Computed values

| Crystal | Space group | Case | Method | Remark | Result |
|---|---|---|---|---|---|
| TiN | Fm-3m, cubic | Al randomly substituted for Ti, Ti-site fraction 12%, overall site fraction 5.8/100 | r²SCAN on PBEsol geometries | - | electronic density of states at the Fermi energy, N(E_F) 0.36 states/(eV atom) |
| decomposition of surface-bound BI2 to surface-bound BI and iodine adatom on Cu(111) | - | - | RPBE//rev-vdW-DF2 | no saddle, as the path falls straight to the products | peak energy of the proposed reaction pathway with respect to the adsorbed reactant 0.01 eV |
| amorphous HfSiO4 | - | one Ne atom, at one cell's bottleneck, in a ring of 3 Hf, 4 Si and 7 O atoms, centred 1.46 Å from the nearest atom of the undisturbed glass, closest contact Ne to O 2.32 Å | r²SCAN+rVV10 | not checked against measurements; a learned potential made the glass; the top is approximate, as no saddle converged | activation energy for permeation, from the gas phase to the top of the easiest path through the glass 1.19 eV; migration barrier from the lowest-energy site to the highest saddle point on the most favorable path through the glass 1.37 eV; zero-point vibrational energy correction to the permeation barrier height 0.03 eV |
| Pt in place of one Si atom 1.9 Å below the Si-terminated PtSi(011) surface | - | axes b < a < c | rev-vdW-DF2 | - | Pt height above the topmost atoms of the clean surface -2.01 Å; Pt offset from the lattice site 0.30 Å; distance from the platinum atom to its nearest silicon neighbor 2.36 Å; distance between Pt and its nearest Pt neighbour 2.65 Å; Bader charge on Pt -0.66 e; greatest distance moved by a host atom 0.52 Å |
| Si | Fd-3m, cubic | (111) cleavage through a layer of substitutional C on Si sites, 1.95 C atoms/nm² (1 per 4 primitive surface cells), charge-neutral supercell, cleaved between atomic layers 2.36 Å apart | r2SCAN meta-GGA | - | rigid-body separation energy E_sep at a crack opening of 0.25 Å 0.278 J m⁻²; rigid-body separation energy E_sep at a crack opening of 0.45 Å 0.707 J m⁻²; rigid-body separation energy E_sep at a crack opening of 0.56 Å 0.965 J m⁻²; rigid-body separation energy E_sep at a crack opening of 0.65 Å 1.177 J m⁻²; rigid-body separation energy E_sep at a crack opening of 0.9 Å 1.738 J m⁻²; rigid-body separation energy E_sep at a crack opening of 1.4 Å 2.616 J m⁻² |
| isolated neutral P–Au diatomic system | - | energies in the center-of-mass system, collision at zero impact parameter, lowest state found | scalar-relativistic ωB97M-V | not checked against measurements | distance of closest approach at 1000 eV 0.588 Å; distance of closest approach at 3000 eV 0.4126 Å |
| diamond (C) | - | V(C)–N(C) pair, charge state -1, S = 1, approximately C_3v symmetry | r²SCAN on HSE06 geometries | - | spin population summed over all C atoms 1.99 electrons; spin population summed over all N atoms 0.01 electrons |
| the gas-phase dissociation ICl3⁻ → ICl2⁻ + Cl | - | - | ωB97M-V//ωB97X-D3(BJ) | not checked against measurements | E_diss at 0 K 0.85 eV |
| Rh(cod)Cp adsorbed on Rh(111) precovered with 5.1 H per nm² | - | 1.57 nm² cell, cod: 1,5-cyclooctadiene | rev-vdW-DF2 | this method missed its lab check on clean surfaces | formation energy (against Rh(cod)Cp(g)) -1.48 eV; adsorption energy penalty vs. the clean surface (positive = weaker binding) 0.06 eV |
| non-crystalline HfO2 | - | one Kr atom | transition-state theory on PBE0-D3(BJ) on r²SCAN+rVV10 geometries | not checked against measurements; a learned potential made the glass; uncertain by an order of magnitude or more; a real film may be far more permeable; in some cells the gas only turns or shifts at the saddle, or the barrier is only a lower bound for its path, or a lower path may be missing, or one of the path's saddles is unconfirmed, so the barrier may be too low | dilute-gas permeability at 25 °C (log10 of the value in mol/(m s Pa), median of 5 cells) -121.6; dilute-gas permeability at 200 °C (log10 of the value in mol/(m s Pa), median of 5 cells) -82.0; dilute-gas permeability at 400 °C (log10 of the value in mol/(m s Pa), median of 5 cells) -61.9 |
| acetic acid-induced Ga–P scission in Ga(OH)2(H2O)-PH2 (a cluster mimicking GaP) in aqueous medium | - | extra explicit H2O: 3, etchant: 1 mol/L, path: alternative to lowest found, mechanism: metal binds incoming group first | PBE0-D3(BJ)/SMD//B3LYP-D4 | this method missed its lab check; the metal has fewer neighbors than in many solids, so may react far more easily than its film; the metal may hold too few waters; ωB97M-V's barriers on metals are below measured ones | ΔG‡ at 25 °C (maximum rise in G from the reactants or any prior minimum) 65.6 kJ/mol |
| substitutional nitrogen impurity (N_O) in amorphous In-Ga-Zn-O of composition In:Ga:Zn = 1:1:4 | - | relative to half a molecule each of N2 and O2, electron chemical potential at the CBM, O site with original nearest neighbours Zn at 1.90, 1.91 Å and In at 2.07 Å | DD-PBE0 | a learned potential made the glass; not checked against measurements, and a related check on crystals missed; one site in one model; may include the glass's own relaxation; includes a lasting rearrangement of the glass | E_form, charge state +1 6.09 eV |
| short-circuited Nb(110)/wurtzite AlN(0001)/Nb(110) capacitor | - | single-domain film of 8 cation layers, sharp interfaces, bcc Nb electrodes strained to the film lattice | TASK on r²SCAN+rVV10 geometries | not checked against measurements | E_z in the film (+z along the out-of-plane polarization) 3.6 MV/cm |
| dried a-SiO2 substrate with strained Si exposed at the surface and free OH at 1.4 groups/nm² | - | reaction O-H* + Ru(tmm)(CO)3 → O-Ru(CO)3(tmm·H)* (Ru(tmm)(CO)3 = tricarbonyl(trimethylenemethane)ruthenium) at a full inhibitor layer of aniline (bound by aniline → C6H6N* + H*; 1.4 per nm²), 1.45 nm² surface unit cell, gas-phase pressure of 10 Pa | transition-state theory on rev-vdW-DF2//r²SCAN+rVV10 | not checked against measurements; a higher saddle may lie on the way; an unconfirmed saddle; one patch of a glass that a learned potential made; the slab has a lower form; with estimated vibrations | Arrhenius activation energy E_a with the adsorbed state as initial state, T = 250 °C 1.10 eV; log10[k(250 °C)/s⁻¹] for the adsorbed precursor state reacting 1.9; log10 of the backward rate constant (s⁻¹) at 250 °C 3.7; log10 of the gross forward rate per site in s⁻¹ at 250 °C, not corrected for the reverse reaction -6.7 |
| non-crystalline InGaZnO4 formed by cooling at 270 kelvin per picosecond | - | O atom (neighbours Ga at 1.96 Å (which has 4 O), Zn at 2.04 Å (4 O), Zn at 2.05 Å (4 O), In at 2.12 Å (5 O); 2.32 Å from the defect) at an O vacancy (charge +2; the missing O was bonded to 2 In and 1 Zn; nearest metals Zn at 2.0 Å, In at 2.5 Å, In at 2.6 Å, Zn at 2.8 Å and Zn at 3.0 Å) | HSE06 ΔSCF on r²SCAN geometries | not checked against measurements; a learned potential made the glass; includes a lasting rearrangement of the glass; without the cell's charged background, about 0.2 eV higher per unit of positive charge | O 1s core-level binding energy shift relative to the O average in the defect-free film 0.79 eV |
| [Mg(NH3)(H2O)5]²⁺(aq) ⇌ [Mg(NH3)(OH)(H2O)4]⁺(aq) + H⁺(aq) | - | - | ωB97M-V/SMD//B3LYP-D4 with no outer waters and a literature proton hydration energy | this method missed its lab check; the method's mean absolute error on like measurements is 4.1 log units | acid ionization constant (pK_a) at 25 °C 10.3; standard free energy of reaction (ΔG°_r, 25 °C) 59.0 kJ/mol |
| Si-terminated MnP-type RhSi(011) with Ga substituted for one Rh atom 3.3 Å below the surface | - | indices refer to a cell with b < a < c | rev-vdW-DF2 | this method missed its lab check on pure metals; a whole plane shifted sideways, so it may depend on the slab's size | Ga-on-Rh defect formation energy E_f (chemical potentials: gas-phase GaH3 − 3/2 H2 for Ga, elemental solid for Rh) 0.53 eV |
| a-InGaZnO (In:Ga:Zn = 3:1:2) | - | In atom (neighbours O at 2.07, 2.15, 2.16, 2.20 and 2.23 Å; nearest metal Zn at 3.23 Å; 4.2 Å from the defect) at interstitial H (charge 0; as H on metal; nearest metals Zn at 1.7 Å, In at 1.9 Å, In at 2.8 Å, Zn at 2.9 Å and Zn at 3.0 Å) | LAK on r²SCAN geometries | a learned potential made the glass; the structure isn't a minimum in HSE06; the isotropic part lacks core polarization; this form is never the stable one in HSE06 | ¹¹⁵In hyperfine tensor average (A_xx + A_yy + A_zz)/3 -102 MHz; weakest principal hyperfine coupling to the indium-115 nucleus -99.0 MHz; middle eigenvalue of the In-115 hyperfine matrix (ordered by magnitude) -102 MHz; principal ¹¹⁵In hyperfine coupling constant of greatest magnitude -105 MHz |
| a-InGaZnO (In:Ga:Zn = 2:1:3) | - | Zn atom (bonded to 4 O; 3.94 Å from the defect) at an O vacancy holding one H (charge -1; as H on metal; the missing O was bonded to 1 In, 2 Ga and 1 Zn; nearest metals Ga at 1.3 Å, In at 1.7 Å, Zn at 2.7 Å, Ga at 3.1 Å and Zn at 3.3 Å) | HSE06 on r²SCAN geometries | such values missed their lab check; a learned potential made the glass; metals trap two of the electrons, and in HSE06 such forms are almost never as stable as charge +1 | ⁶⁷Zn quadrupolar coupling constant C_Q 25.0 MHz |
| dissociation of adsorbed CHNH into adsorbed CNH and an adsorbed H atom on Ni-terminated δ-Ni2Si(100) (axes b < a < c) | - | - | harmonic transition-state theory on rev-vdW-DF2 | this method missed its lab check on barriers | log10 of the forward rate constant in s⁻¹ at 200 °C 4.8; log10 of the forward rate constant in s⁻¹ at 300 °C 6.5; log10 of the forward rate constant in s⁻¹ at 400 °C 7.7; log10 of the site-normalized backward rate constant in s⁻¹ at unit coverages, 300 °C 7.4 |
| NH2/NH-terminated β-Si3N4(10-10) (4.5 NH2 nm⁻², 4.5 NH nm⁻²) | - | reaction N-H* + SiMe3(NMe2) → N-SiMe3* + HNMe2 (first ligand exchange), 1.32 nm² slab cell | rev-vdW-DF2//r²SCAN+rVV10 | not checked against measurements | E_ads of the unreacted molecule (negative = bound) -0.65 eV; reaction energy with both reactants and products at infinite separation 0.01 eV; reaction energy for the lowest-energy site found, between separated reactants and separated products -0.12 eV; energy change from separated reactants to products still adsorbed on the surface -0.42 eV; energy needed to release the adsorbed product into the gas phase 0.42 eV |
| FSG dielectric (SiOF) with [F] = 7 at.% (Si36F8O68) | - | one NH3 molecule, bottleneck geometry for a single cell: centre to nearest atom of the empty glass 2.26 Å, shortest guest–glass separation H···O 2.19 Å | r²SCAN on r²SCAN+rVV10 geometries | not checked against measurements; the glass is a bond-switching model; a lower path may be missing | activation energy for permeation, from the gas phase to the top of the easiest path through the glass 0.43 eV; migration barrier from the lowest-energy site to the highest saddle point on the most favorable path through the glass 0.72 eV |
| gaseous IrH(cod) | - | cod: 1,5-cyclooctadiene | ωB97X-D3(BJ) | - | dipole moment 2.11 D |
| the gas-phase reaction Zr(NMe2)3(OSiH3) → Zr(NMe2)2(OSiH3) + NMe2 | - | - | CCSD(T)//PBE0-D3(BJ) | not checked against measurements | BDE_298 372.5 kJ/mol |